Calculated properties

compound	space group	case	theory	remark	isotropic ²⁹Si hyperfine coupling a [MHz]	axial ²⁹Si hyperfine coupling b (A∥ = a + 2b) [MHz]
c-Si	-	silicon-boron pair (Si(i)–B(Si)), charge 0, spin 1/2, about Cs symmetry, nucleus: Si with 4 Si at 2.34 to 2.35 Å, 3.48 Å from the atom with the most spin, mean of 2 alike	r2SCAN on HSE06 geometries	this charge is never the stable one; the isotropic part lacks core polarization	-26.6	-3.11
4H-SiC	P63mc	vacancy-oxygen pair (V(C)–O(C)), 4H polytype, charge +1, spin 1/2, on the hexagonal site of C and the quasi-cubic site of C, about Cs symmetry, nucleus: Si with 2 C at 2.02 to 2.03 Å and 3 Si at 2.35 to 2.63 Å, 2.62 Å from the atom with the most spin	PBEsol on HSE06 geometries	the isotropic part lacks core polarization	39.4	-6.88
α-quartz SiO2	P3221	Ge on Si's site next to P on Si's site, charge 0, spin 1/2, about C1 symmetry, nucleus: Si with 4 O at 1.60 to 1.62 Å, 3.19 Å from the atom with the most spin	hybrid DFT (HSE06)	this charge is never the stable one; the isotropic part lacks core polarization	-31.6	-1.76
β-Si3N4	P63/m	manganese atom occupying a silicon lattice site (Mn(Si)), charge 0, spin 3/2, about Cs symmetry, nucleus: Si with 4 N at 1.73 to 1.75 Å, 3.1 Å from the atom with the most spin, mean of 2 alike	hybrid DFT (HSE06)	the isotropic part lacks core polarization	-7.83	-0.92